Calculated properties

We ran transition-state theory on HSE06-D3(BJ)//r²SCAN+rVV10 with a CCSD(T) cluster correction on the reaction Si-O-H* + SiCl4 → Si-O-SiCl3* + HCl (next cycle's ligand exchange; following O-H* + SiCl4 → O-SiCl3* + HCl and then O-SiCl3* + H2O → O-SiCl2(OH)* + HCl and then O-SiCl2(OH)* + H2O → O-SiCl(OH)2* + HCl and then O-SiCl(OH)2* + H2O → O-Si(OH)3* + HCl; the grafted Si is bonded to one O of the surface) on α-cristobalite SiO2(101) surface with 4.9 single silanol groups/nm² (cell area 1.63 nm²) (remark: r2SCAN+rVV10 missed its lab check on barriers; a higher saddle may lie on the way) and found that its log10(r/s⁻¹) per free site from the gas at 1 Torr and 100 °C is -5.9, its log10(r/s⁻¹) per free site from the gas at 1 Torr and 200 °C is -4.5, its log10(r/s⁻¹) per free site from the gas at 1 Torr and 300 °C is -3.5, its log10(r/s⁻¹) per free site from the gas at 1 Torr and 400 °C is -2.8, its log10 k for the surface reaction of the adsorbed reactant (k in s⁻¹, 100 °C) is -0.8 and its log10 k for the surface reaction of the adsorbed reactant (k in s⁻¹, 200 °C) is 1.8.